{"compound": "Sr(ClO₄)₂·4H₂O", "space_group": "No. 2", "method": "HSE06", "computed smallest valence-to-conduction band separation at the same k-point [eV]": 7.79, "computed Eg (with SOC) [eV]": 7.78}
{"compound": "Ag₂Sc₂TiS₆", "space_group": "No. 162", "method": "r2SCAN", "average Bader volume of Ag [Å³]": 18.3, "average Bader volume of Sc [Å³]": 9.7, "average Bader volume of Ti [Å³]": 9.1, "average Bader volume of S [Å³]": 25.1}